Calculated properties

formula & symmetry & method & vibrational free energy (50 K) [meV/atom] & vibrational free energy (100 K) [meV/atom] & vibrational free energy (200 K) [meV/atom] & vibrational free energy (298 K) [meV/atom] & vibrational free energy (600 K) [meV/atom] & vibrational free energy (1000 K) [meV/atom] \\
\hline
Cu3Au-type Mn$_3$Ge & - & r2SCAN & 34 & 31 & 16 & -10 & -134 & -356 \\
CaCo3V4O12 & P1 & r2SCAN+U & 66 & 64 & 56 & 40 & -44 & -211 \\